Calculated properties

r2SCAN gives NiAs-type AlP (P63/mmc) a depth of absorption at 30.4 nm by TDDFT of 320.5 nm, a depth of absorption at 58.4 nm by TDDFT of 61.5 nm, a reflectance at 30.4 nm by TDDFT of 0.27 % and a reflectance at 58.4 nm by TDDFT of 11.8 %.
HSE06 gives Tl2(HF2)F (Immm) a theoretical band gap of 4.29 eV.
r2SCAN predicts that Au5HgSi (P4/mmm) has a root-mean-square Fermi velocity of 10.68 10⁵ m/s, a plasma frequency along a of 7.16 eV, a plasma frequency along b of 7.16 eV and a plasma frequency along c of 7.22 eV.
r2SCAN gives La4PtCTe2 (R-3m) an energy of formation of -1.25 eV per atom.
perturbation theory (r2SCAN) gives NaAlSn4Ge (P1) (temperature: 900, bands: hse06, carriers: holes, doping: 19) an electronic permittivity, as AMSET was given it of 16.5.
HSE06+D3 gives (OF2)(CF4) (Cmm2) a theoretical band gap of 6.60 eV.
r2SCAN predicts that molybdenum(IV) telluride (MoTe2) (C2/m) has a shear modulus of 15 GPa and a Young's modulus of 37 GPa.
HSE06 gives KMg2ScSe2S2 (P-3m1) a theoretical band gap of 2.44 eV.
PBEsol gives Fe2B5C7 (Amm2) a volume of 7.8 Å³ per atom.
r2SCAN predicts that CaGa2Al2As4 (P-3m1) has a volume of 22.9 Å³ per atom.
r2SCAN gives Hf2TaAl (Cmcm) an energy of formation of -0.20 eV per atom.
r2SCAN gives BaMgNi2O6 (R-3) a volume of 13.3 Å³ per atom.